First-principles data

1. Sc2Co3Cu4 (space group Fmmm): MACE-MPA-0 (machine-learned potential) atomic volume 13.5 Å^3/atom
2. intermetallic Ru$_2$Rh$_2$Co$_3$(11$\bar{2}$0) surface (space group #160), film thickness 3.9 Å: r2SCAN meta-GGA (remark: doubtful) surface energy γ 2.54 J m-2
3. hafnium titanium indium carbide Hf$_2$Ti$_4$In$_2$C (space group #139), (1 0 1) surface plane, film thickness 9.8 Å: vdW-DF3-opt2 (remark: doubtful: it includes the strain energy of another functional's geometry) surface energy γ 1.83 J m-2
4. ordered Sn$_{0.5}$Ge$_{0.5}$ (space group #8), neutral interstitial Li (Li$_{\mathrm{i}}$), 36-atom host supercell, Sn-rich regime: SG4 (remark: doubtful: it includes the strain energy of another functional's geometry) E$_{form}$ -0.48 eV
5. V$_4$C$_3$Si (space group #194): GFN1-xTB (tight binding) bulk modulus K 160 GPa
6. Sn$_2$LaBi$_3$Pb$_2$O$_{12}$ (space group #146): r2SCAN meta-GGA (remark: doubtful: it includes the strain energy of another functional's geometry) ΔE$_{mix}$ vs. R3 SnBi$_2$PbO$_6$ and R3 SnLa$_2$PbO$_6$ -19.62 meV atom⁻¹
7. intermetallic HfCu$_2$Al (space group #194), neutral Al on the Hf site (Al$_{\mathrm{Hf}}$), 32 atoms per supercell: DFT-LDA density of states within about 0.4 eV of the Fermi energy 0.393 states/eV per atom
8. La5NS4 (space group R-3m), (010) surface, 7.9 Å film: r2SCAN meta-GGA work function 2.03 eV